Simulation summary

When Rb3Sn2Br9 (rubidium tin bromide) [P3m1] is calculated with an independent-particle absorption spectrum (r²SCAN+rVV10, shifted to HSE06's gap), the birefringence at 589 nm is 0.080, the refractive index at 589 nm is 1.30 and the calculated height of the onset of absorption above the band gap is 0.20 eV.
We ran r²SCAN on Ba2NdAlO5 (barium neodymium aluminum oxide) [P21] and found that its volume is 16.8 Å³/atom.